DFT results

When a pair made of a substitutional La impurity at the Al site and the O self-interstitial in alpha-Al2O3 (charge +1, spin 1/2, about C1 symmetry, nucleus: O with 1 O at 1.32 Å, 1 Al at 1.78 Å and 1 La at 2.56 Å, part of the defect and with the most spin) is calculated with r²SCAN on HSE06 geometries, the quadrupole coupling eQVzz/h of ¹⁷O is 14.3 MHz and the net spin on the atom (in its Voronoi cell) is 0.441 electrons.

We ran r²SCAN on HSE06 geometries on a pair made of a substitutional C impurity at the O site and a substitutional Zr impurity at the Hf site in monoclinic HfO2 (P2_1/c) (charge +3, spin 1/2, on the O site with 3 Hf at a mean 2.08 Å, about C1 symmetry, nucleus: O with 1 C at 1.38 Å, 1 Hf at 2.19 Å and 1 Zr at 2.22 Å, 1.38 Å from the atom with the most spin) and found that its quadrupole coupling eQVzz/h of ¹⁷O is -7.36 MHz and its net spin on the atom (in its Voronoi cell) is 0.104 electrons.

We ran r²SCAN on HSE06 geometries on a substitutional Os impurity at the Ga site in InGaZnO4 (P2/m) (Ga and Zn ordered in rows, charge 0, spin 3/2, about Cs symmetry, nucleus: O with 2 Ga at 1.87 to 2.14 Å and 2 Zn at 1.98 Å, 3.63 Å from the atom with the most spin) and found that its quadrupole coupling eQVzz/h of ¹⁷O is -2.30 MHz and its net spin on the atom (in its Voronoi cell) is 0.018 electrons.

We ran PBEsol on HSE06 geometries on Sr on Hf's site next to a vacancy of O in HfZrO4 (Pc) (polar orthorhombic phase, Hf and Zr in alternate (001) planes, charge +1, spin 1/2, on the O site with 2 Hf and 1 Zr at a mean 2.11 Å, about C1 symmetry, nucleus: O with 1 Hf at 2.11 Å, 2 Zr at 2.17 to 2.18 Å and 1 Sr at 2.72 Å, 2.67 Å from the atom with the most spin) (remark: this charge is never the stable one; the sign means little, as η is near 1) and found that its quadrupole coupling eQVzz/h of ¹⁷O is -1.55 MHz.

When a pair made of a substitutional Y impurity at the Zr site and H in an interstitial position in monoclinic ZrO2 (charge +1, spin 1/2, about C1 symmetry, nucleus: O with 2 Zr at 2.03 to 2.10 Å and 1 Y at 2.16 Å, 2.74 Å from the atom with the most spin) is calculated with PBEsol on HSE06 geometries (remark: a lower, rearranged state exists; the sign means little, as η is near 1), the quadrupole coupling eQVzz/h of ¹⁷O is 1.18 MHz.

We ran r²SCAN on HSE06 geometries on a substitutional Co impurity at the Ti site in rutile TiO2 (charge +2, spin 3/2, about Cs symmetry, nucleus: O with 3 Ti at 1.91 to 2.01 Å, 4.36 Å from the atom with the most spin, mean of 2 alike) (remark: a lower, rearranged state exists) and found that its quadrupole coupling eQVzz/h of ¹⁷O is 1.33 MHz and its net spin on the atom (in its Voronoi cell) is 0.019 electrons.

We ran r²SCAN on HSE06 geometries on Si on La's site next to a vacancy of O in hexagonal La2O3 (P-3m1) (charge +2, spin 1/2, on the O site with 6 La at a mean 2.73 Å, about Cs symmetry, nucleus: O with 4 La at 2.35 to 2.45 Å, 2.35 Å from the atom with the most spin) and found that its quadrupole coupling eQVzz/h of ¹⁷O is -0.72 MHz and its net spin on the atom (in its Voronoi cell) is 0.008 electrons.

We ran r²SCAN on HSE06 geometries on a pair made of a substitutional N impurity at the O site and a substitutional P impurity at the Si site in zircon (ZrSiO4) (charge +1, spin 1/2, about Cs symmetry, nucleus: O with 1 P at 1.54 Å and 2 Zr at 2.24 to 2.37 Å, 2.65 Å from the atom with the most spin, mean of 2 alike) and found that its quadrupole coupling eQVzz/h of ¹⁷O is -5.10 MHz and its net spin on the atom (in its Voronoi cell) is 0.032 electrons.

When B on Si's site next to Y on Hf's site in HfSiO4 (I41/amd) (charge -1, spin 1/2, about Cs symmetry, nucleus: O with 1 B at 1.48 Å, 1 Hf at 2.20 Å and 1 Y at 2.44 Å, with the most spin) is calculated with r²SCAN on HSE06 geometries (remark: the sign means little, as η is near 1), the quadrupole coupling eQVzz/h of ¹⁷O is 8.51 MHz.